[r2SCAN+U] monoclinic Tl2Mn3F8 (C2/m): saturation magnetization = 0.76 T